crystal & symmetry & system & experiment & method & remark & result \\
\hline
Ti3Co3Ge2Si & P-62m & +1% biaxial strain in the (0001) plane & - & DFT-PBE & - & strain perpendicular to the (0001) plane -1.253 % \\
Ge2SiN4 & I-42d & -1.2% biaxial strain in the (001) plane & - & DFT-PBEsol & - & E(ε) − E(0) 2.881 meV/atom; average in-plane stress (tensile positive) -3.197 GPa \\
CuBr & #186 & - & CuBr (sphalerite, F-43m): formation enthalpy = -104.6 kJ/mol & DFT (LDA) & doubtful: it includes the strain energy of another functional's geometry & formation enthalpy -0.4 eV atom⁻¹ \\
Sr$_{2}$TaSnO$_{6}$ & #123 & - & - & r2SCAN+rVV10 & doubtful & electronic density of states near the Fermi level (within about 0.2 eV) 0.233 states/eV per atom \\
Zn$_{3}$SeTe$_{2}$ & #44 & - & - & DFT (LDA) & - & lowest ω$_{opt}$(Γ) (< 0 if imaginary) 48.57 cm^-1 \\
Fe$_{2}$CoGa & #225 & - & a = 5.767 Å (L2_1) & DFT-PBEsol & - & lattice parameter a 5.661 Å; density 8.798 g/cm³; average distance from each atom to its closest neighbor 2.451 Å \\
Sr2SmIn & Fm-3m & - & - & PET-OMat-S (machine-learned potential) & - & lowest ω$_{opt}$(Γ) (< 0 if imaginary) 45.22 cm^-1 \\
TaSi$_{2}$CGe$_{2}$ & #156 & fixed PbSi$_{2}$CGe$_{2}$ cell & - & DFT-PBEsol & - & electronic density of states near the Fermi level (within about 0.2 eV) 0.463 states/eV per atom \\